crystal  system  functional  remark  specific resistance added to the clean boundary's [fΩ m²]  specific resistance [fΩ m²]  mean electron reflection probability [%]  Landauer conductance per area [×10¹⁵ S/m²]
bcc Mo Σ5 (310)[001] symmetrical tilt grain boundary containing F  interstitial segregant, 3.19 atoms/nm² of boundary  LAK + Landauer transport  the same calculation in r2SCAN missed its lab check on pure metals' clean boundaries  0.386  1.09  56.3  0.5172